DFT results

HSE06 predicts that vacancy-ordered double perovskite cesium hexachlorotungstate(IV) (Fm-3m) has a size of the largest magnetic moment inside any tungsten atomic sphere of 1.23 μ_B.

HSE06 gives CsNaMnCl$_{4}$ (P2$_{1}$/m) a size of the largest magnetic moment inside any manganese atomic sphere of 4.30 μ_B.

HSE06 predicts that PtVO$_{4}$ (I4$_{1}$md) has a size of the largest magnetic moment inside any vanadium atomic sphere of 0.84 μ_B.

HSE06 predicts that Fe$_{13}$O$_{14}$ (R-3) has a size of the largest magnetic moment inside any iron atomic sphere of 4.01 μ_B.